* Li$_2$BaSi (space group Pmmn), relaxed using the r2SCAN functional, a the shortest axis and b the longest: DFT (PBEsol) Sharvin conductance per unit area through the (111) plane 0.0693 ×10¹⁵ S/m²
* YPtSi (space group Pnma), r2SCAN-relaxed structure, b < a < c: HSE06 hybrid DFT Sharvin conductance per unit area through the (001) plane 0.358 ×10¹⁵ S/m², Sharvin conductance per unit area through the (100) plane 0.378 ×10¹⁵ S/m², Sharvin conductance per unit area through the (010) plane 0.579 ×10¹⁵ S/m², Sharvin conductance per unit area through the (110) plane 0.529 ×10¹⁵ S/m², Sharvin conductance per unit area through the (101) plane 0.368 ×10¹⁵ S/m², Sharvin conductance per unit area through the (011) plane 0.544 ×10¹⁵ S/m²
* Y$_5$Pd$_2$In$_4$ (space group Pbam), r²SCAN geometry, c < a < b setting: HSE06 hybrid DFT Sharvin conductance per unit area through the (111) plane 0.400 ×10¹⁵ S/m²
* NbNiGe (space group Pnma), r2SCAN structure, axes b < a < c: r²SCAN with spin–orbit coupling Sharvin conductance per unit area through the (001) plane 0.351 ×10¹⁵ S/m², Sharvin conductance per unit area through the (100) plane 0.484 ×10¹⁵ S/m², Sharvin conductance per unit area through the (010) plane 0.293 ×10¹⁵ S/m², Sharvin conductance per unit area through the (110) plane 0.340 ×10¹⁵ S/m², Sharvin conductance per unit area through the (101) plane 0.440 ×10¹⁵ S/m², Sharvin conductance per unit area through the (011) plane 0.324 ×10¹⁵ S/m²
* Y$_3$Tl$_5$ (space group Cmcm), r2SCAN-relaxed structure, b < a < c: r2SCAN meta-GGA Sharvin conductance per unit area through the (111) plane 0.315 ×10¹⁵ S/m²
* TiCu$_2$P (space group I4$_1$/amd), relaxed using the r2SCAN functional: HSE06 hybrid DFT Sharvin conductance per unit area through the (001) plane 0.308 ×10¹⁵ S/m², Sharvin conductance per unit area through the (100) plane 0.450 ×10¹⁵ S/m², Sharvin conductance per unit area through the (110) plane 0.484 ×10¹⁵ S/m², Sharvin conductance per unit area through the (101) plane 0.449 ×10¹⁵ S/m², Sharvin conductance per unit area through the (111) plane 0.483 ×10¹⁵ S/m²
* RhSi (space group Pnma): RPBE (remark: not checked against measurements) Sharvin conductance per unit area through the (111) plane 0.312 ×10¹⁵ S/m², ballistic conductance per area, mean over all planes 0.253 ×10¹⁵ S/m²
* ZrNiH (space group Cmcm), r2SCAN structure, axes a < c < b: HSE06 hybrid DFT Sharvin conductance per unit area through the (001) plane 0.773 ×10¹⁵ S/m², Sharvin conductance per unit area through the (100) plane 0.892 ×10¹⁵ S/m², Sharvin conductance per unit area through the (010) plane 0.358 ×10¹⁵ S/m², Sharvin conductance per unit area through the (110) plane 0.855 ×10¹⁵ S/m², Sharvin conductance per unit area through the (101) plane 0.844 ×10¹⁵ S/m², Sharvin conductance per unit area through the (011) plane 0.735 ×10¹⁵ S/m²
* YRu4Sn6 (space group I-42m), r2SCAN structure: LAK Sharvin conductance per unit area through the (001) plane 0.199 ×10¹⁵ S/m², Sharvin conductance per unit area through the (100) plane 0.180 ×10¹⁵ S/m², Sharvin conductance per unit area through the (110) plane 0.170 ×10¹⁵ S/m², Sharvin conductance per unit area through the (101) plane 0.191 ×10¹⁵ S/m², Sharvin conductance per unit area through the (111) plane 0.183 ×10¹⁵ S/m²
* SrNi$_2$Al$_9$ (space group P6/mmm), relaxed using the r2SCAN functional: r2SCAN meta-GGA Sharvin conductance per unit area through the (0001) plane 0.434 ×10¹⁵ S/m², Sharvin conductance per unit area through the (10$\bar{1}$0) plane 0.363 ×10¹⁵ S/m², Sharvin conductance per unit area through the (11$\bar{2}$0) plane 0.365 ×10¹⁵ S/m², Sharvin conductance per unit area through the (10$\bar{1}$1) plane 0.426 ×10¹⁵ S/m²
* BaNb$_4$O$_6$ (space group P4/mmm), relaxed using the r2SCAN functional: HSE06 hybrid DFT Sharvin conductance per unit area through the (001) plane 0.224 ×10¹⁵ S/m², Sharvin conductance per unit area through the (100) plane 0.283 ×10¹⁵ S/m², Sharvin conductance per unit area through the (110) plane 0.243 ×10¹⁵ S/m², Sharvin conductance per unit area through the (101) plane 0.282 ×10¹⁵ S/m², Sharvin conductance per unit area through the (111) plane 0.259 ×10¹⁵ S/m²
* ZrGeSb (space group P4/nmm), relaxed using the r2SCAN functional: r2SCAN meta-GGA Sharvin conductance per unit area through the (001) plane 0.209 ×10¹⁵ S/m², Sharvin conductance per unit area through the (100) plane 0.517 ×10¹⁵ S/m², Sharvin conductance per unit area through the (110) plane 0.439 ×10¹⁵ S/m², Sharvin conductance per unit area through the (101) plane 0.477 ×10¹⁵ S/m², Sharvin conductance per unit area through the (111) plane 0.430 ×10¹⁵ S/m²
* ZrRhSn (space group P$\bar{6}$2c), relaxed using the r2SCAN functional: r²SCAN with spin–orbit coupling Sharvin conductance per unit area through the (0001) plane 0.361 ×10¹⁵ S/m², Sharvin conductance per unit area through the (10$\bar{1}$0) plane 0.112 ×10¹⁵ S/m², Sharvin conductance per unit area through the (11$\bar{2}$0) plane 0.114 ×10¹⁵ S/m², Sharvin conductance per unit area through the (10$\bar{1}$1) plane 0.248 ×10¹⁵ S/m²
* Mg$_3$Pd (space group P6$_3$/mmc), relaxed using the r2SCAN functional: r2SCAN meta-GGA Sharvin conductance per unit area through the (0001) plane 0.796 ×10¹⁵ S/m², Sharvin conductance per unit area through the (10$\bar{1}$0) plane 0.740 ×10¹⁵ S/m², Sharvin conductance per unit area through the (11$\bar{2}$0) plane 0.720 ×10¹⁵ S/m², Sharvin conductance per unit area through the (10$\bar{1}$1) plane 0.776 ×10¹⁵ S/m²
* SrPd$_3$O$_4$ (space group Pm$\bar{3}$n), relaxed using the r2SCAN functional: DFT (PBEsol) (remark: it has a gap, or nearly one, in some functional, so may be no metal) Sharvin conductance per unit area through the (001) plane 0.0801 ×10¹⁵ S/m², Sharvin conductance per unit area through the (110) plane 0.0819 ×10¹⁵ S/m², Sharvin conductance per unit area through the (111) plane 0.0821 ×10¹⁵ S/m²
* K$_2$Cu$_5$Te$_5$ (space group Cmcm), structure optimized with r2SCAN, axes chosen so that c > b > a: r2SCAN meta-GGA (remark: without dispersion, so weakly bound layers or chains may lie too far apart) Sharvin conductance per unit area through the (111) plane 0.264 ×10¹⁵ S/m²